## individual titanium atom adsorbed on the (111) surface of aluminum under an equibiaxial compressive strain of 3%
r²SCAN+rVV10 results
remark: functionals disagree on its spin
nearest-neighbour distance to Al at the preferred adsorption site: 2.38 angstrom
height h at the preferred adsorption site, above the top atom of the clean surface: 1.78 angstrom
abs(μ_spin) on the adatom (Hirshfeld, lowest site): 1.54 μB

## TiN(111) with a full monolayer of NH in the next-layer N positions, reaction N-H* + Si2Cl6 → N-Si(SiCl3)Cl2* + HCl (first ligand exchange; SiCl3 = trichlorosilyl), surface supercell of 0.93 nm²
r²SCAN+rVV10 results
remark: this method missed its lab check on barriers; a lower path may exist
activation barrier from the adsorbed state: 1.38 eV
apparent barrier referenced to separated reactants: 0.85 eV
reverse barrier height with respect to an intermediate: 0.96 eV
overall activation energy, largest rise from any state to a later one, with desorption included: 1.38 eV

## diamond-cubic Ge [Fd-3m], Al on Ge's site next to P on Ge's site, in its lowest form at each charge
r²SCAN results
Ω_rel at q = 0: -2.8 Å3
slope of the defect formation energy versus biaxial strain in the (001) plane (tensile positive) for charge state 0: 16 meV/%
strain sensitivity of the defect formation energy under [110] uniaxial tensile stress, signed minimum over orientations (q = 0): 6 meV/%
strain derivative of the defect formation energy for uniaxial stress along [110] (tensile strain positive), charge state 0, maximum over defect orientations: 9 meV/%

## gaseous CoCp(C4H6), name: (butadiene)(cyclopentadienyl)cobalt
G0W0@ωB97X-D3(BJ)//ωB97X-D3(BJ) results
remark: not checked against measurements
binding energy of the occupied level numbered 7 from the HOMO, degenerate sets counted once: 9.5 eV
binding energy of the occupied level numbered 8 from the HOMO, degenerate sets counted once: 11.3 eV
binding energy of the occupied level numbered 9 from the HOMO, degenerate sets counted once: 12.7 eV
binding energy of the occupied level numbered 10 from the HOMO, degenerate sets counted once: 12.9 eV
binding energy of the occupied level numbered 11 from the HOMO, degenerate sets counted once: 13.1 eV
binding energy of the occupied level numbered 12 from the HOMO, degenerate sets counted once: 13.6 eV

## a-InZnO (In:Zn = 2:1), O atom (neighbours Zn at 1.94 Å (which has 4 O), In at 2.17 Å (5 O), In at 2.28 Å (5 O), In at 2.33 Å (5 O)), non-defective cell, melt-quench realization 3, spectrum broadened by 1 eV, photon energies calibrated using the experimental ZnO peak
r²SCAN with a full core hole results
remark: such values missed their lab check; a learned potential made the glass
position of the 5th of 5 absorption peaks at the O K edge: 546.7 eV

## CdI2-type HfS₂, boron-for-sulfur substitution, chemical potentials referenced to the elemental phases
HSE06 results
remark: not checked against measurements
formation energy for EF in the middle of the band gap: 4.71 eV
thermodynamically stable charge state at EF = E_VBM + Eg/2: 3 e
charge-state +3 formation energy (EF at the VB maximum): 1.91 eV
charge-state +1 formation energy (EF at the VB maximum): 4.14 eV
charge-state -2 formation energy (EF at the VB maximum): 9.26 eV

## wurtzite GaN with Zn on 8.33% of the cation sites and Hf on 8.33% of the cation sites, (0001) film at -2% biaxial strain, one quasi-random Ga40Zn4Hf4N48 cell, uniform polarization reversal through the layered hexagonal structure
r²SCAN+rVV10 results
remark: this method missed its lab check; real films switch at far lower fields
homogeneous-switching coercive field from the path's steepest slope, forward: 44.7 MV/cm
ideal coercive field from the steepest point of the switching energy profile, backward: 43.4 MV/cm

## α-cristobalite SiO₂(101) surface with 4.9 NH₂/nm², band of the antisymmetric Hf-Cl stretch of Cl bonded to Hf (mixed with the symmetric Hf-N stretch of NH2 bonded to Hf and Si; one mode per cell) at the reacting site after the step N-H* + HfCl4 → N-HfCl3* + HCl, simulation cell of 1.6 nm²
HSE06-D3(BJ) results
remark: such values missed their lab check in r2SCAN+rVV10; one of several forms of this termination; the product may have lower forms; less sure, as it couples to atoms that were held
harmonic frequency ω: 315 cm-1

## IrSi [Pnma], Nb in solid solution, chemical potentials bounded by the elemental phases or spontaneous vacancy formation, competing compounds not considered
RPBE on r²SCAN geometries results
remark: not checked against measurements
activation energy for interstitial diffusion at equilibrium under Ir-rich conditions, referenced to the most stable site: 3.53 eV
activation energy for interstitial diffusion at equilibrium under Si-rich conditions, referenced to the most stable site: 4.11 eV

## HfO2 [Pca21], Ti on Hf's site next to interstitial H, charge +1, C1 symmetry
RPBE at r²SCAN's lattice results
H–O bond length at the defect: 0.984 angstrom
H···O distance from the defect H atom to the nearest acceptor it points toward: 1.79 angstrom

## Cl substituted for Si at the coincidence heterointerface between (110)-oriented tetragonal MoSi₂ and (110)-oriented bcc Ta, area per solute 1.06 nm², surface cell ratio 3:7, relative rotation 24.7°, residual Ta strain 1.4% / -3.1%
RPBE results
remark: the same calculation in r2SCAN missed its lab check; an idealized interface, with no sites tried inside the Ta; the conductor would break within itself first
solute-induced change in the work of separation per solute atom in the Rice-Wang model, solute on the MoSi₂ side after fracture (negative = embrittling): -3.59 eV

## HfSiO4 [I41/amd], Al on Si's site next to Al on Si's site, charge -1, spin 1/2, about Cs symmetry, nucleus: Al with 4 O at 1.72 to 1.73 Å, part of the defect, 3.29 Å from the atom with the most spin
r²SCAN on HSE06 geometries results
remark: this charge is never the stable one; the isotropic part lacks core polarization
isotropic ²⁷Al HFCC: -6.17 MHz
b(²⁷Al) = (A∥ − A_iso)/2: 0.35 MHz

## A-La₂O₃, nitrogen–silicon complex (N_O–Si_La), charge -1, spin 1/2, on the O site with 4 La at a mean 2.39 Å, about C1 symmetry, nucleus: La with 7 O at 2.32 to 2.79 Å, 3.86 Å from the atom with the most spin
HSE06 results
remark: this charge is never the stable one; the cell is far too small for this state; the isotropic part lacks core polarization
¹³⁹La isotropic hyperfine coupling constant: 22.3 MHz
anisotropic HF constant b of ¹³⁹La (defined by A∥ = a + 2b): -0.35 MHz

## initially bare rutile TiO2(110), after replacing 0.9 O per nm² by S, reaction O(surface) + 1/2 S2(g) → S(surface) + 1/2 O2(g), cell area 1.15 nm²
r²SCAN+rVV10 results
remark: not checked against measurements; sensitive to the slab's thickness
average ΔE of reaction over the coverage range from zero to the present coverage: 2.35 eV

## C-type Y₂O₃, calcium–vacancy complex (Ca_Y–v_O), lowest formation energy configuration for each q
r²SCAN results
remark: not checked against measurements
(0/+) charge transition level above the VBM: 2.67 eV
pressure coefficient of the (+1/0) charge transition level with respect to the valence band edge: -7 meV/GPa
d(EC − ET)/dp, +1/0 level: 34 meV/GPa

## inward N diffusion at Ti(0001), 1.9 × 10¹⁴ N atoms/cm², from the preferred adsorption site to the preferred site up to 2.15 Å below the surface
RPBE + harmonic transition-state theory on rescaled rev-vdW-DF2 geometries and vibrations results
remark: the same calculation in rev-vdW-DF2 missed its lab check; magnetic, but relaxed without spin
decadic logarithm of the 200 °C rate coefficient in s⁻¹: 5.5
decadic logarithm of the 300 °C rate coefficient in s⁻¹: 6.8
decadic logarithm of the 400 °C rate coefficient in s⁻¹: 7.7